Sr4Ti4O11 (Pmm2); r2SCAN; density of states within about 0.4 eV of the Fermi level 0.243 states/eV per atom; spin polarisation near the Fermi level 23.93 %; largest spin moment on one atom 0.335 μB